hybrid DFT (HSE06) predicts that a Ga dangling bond with As_3 back-bonding and an added F, near the HfO2-on-GaAs(110) interface (0.9 Å into the GaAs from interface 1, the upper (110) face of GaAs against HfO2) (remark: one site in one model; the site was built around H, so may be tight; a lower structure may be missing; the passivant also bonds to other atoms; not checked against measurements) has a F binding energy (positive if bound) relative to interstitial F 6.7 Å into GaAs, Fermi level at the GaAs VBM of 2.38 eV, an E_b (positive = bound) vs. F_i at 6.7 Å depth in GaAs, E_F = (E_V + E_C)/2 of GaAs of 2.74 eV and a dissociation energy to interstitial F 6.7 Å inside the GaAs, Fermi level at the bottom of the GaAs conduction band of 2.35 eV.